Formula & Case & Theory & Average DOS within approximately ±0.2 eV of the Fermi level [states/eV per atom] \\
\hline
hcp barium (10-10) & 7.5 Å slab & TM & 2.470 \\